First-principles data

* orthorhombic Mo2 Sb1 Sn3 (space group Fmm2): HISS computed band gap 0.0 eV
* Ti2Ag (space group I4/mmm): BEEF-vdW volume 18 Å³/atom
* triclinic K1 Se3 Sn1 (space group P1̄): DD-r²SCANH computed band gap 2.2 eV
* hexagonal C2 Si1 Ti1 (space group P6₃mc), -1.5% biaxial strain in the (10-10) plane: r2SCAN meta-GGA volume 11 Å³/atom
* Co2GaAl (space group Fm-3m): GGA-PBEsol density of states within about 0.2 eV of the Fermi level 0.590 states/eV per atom, mean Fermi velocity 2.825 10⁵ m/s, shear modulus (Hill average) 97.20 GPa, Young's modulus (Hill average) 250.8 GPa, elastic constant C11 273.0 GPa, elastic constant C12 162.2 GPa
* cubic Al1 In1 Ni1 Pd1 (space group F4̄3m): LAK formation energy -0.4 eV/atom
* tetragonal Ni1 Pt2 W1 (space group P4/mmm): r²SCAN-L net magnetic moment 0.4 μB/atom
* monoclinic ordered In₀.₅Al₀.₅Se (space group C2/c): GGA-PBEsol (remark: without LO-TO splitting) highest zone-center phonon frequency 406 cm-1
* trigonal Cl6 Cs1 Sn1 Tl1 (space group P312): PET-MAD-S 1.6+D3(BJ) (machine-learned potential) formation energy -1.3 eV/atom
* IrPd7 (space group Fm-3m): r2SCAN meta-GGA (remark: doubtful) density of states within about 0.2 eV of the Fermi level 1.610 states/eV per atom
* cubic P1 Pd2 (space group Fm3̄m): SG4 bulk modulus 186 GPa
* triclinic ordered CoIrSb₂Te₀.₅Se₁.₅ (space group P1): vdW-DF (remark: doubtful: it includes the strain energy of another functional's geometry) formation energy -0.1 eV/atom